## NaSb3F10 (P63)
a switching path (energies and Berry phases in r²SCAN) results
intrinsic coercive field: 120.8 MV/cm

## CsAs2F7 (C2)
a switching path (energies and Berry phases in r²SCAN) results
intrinsic coercive field: 29.1 MV/cm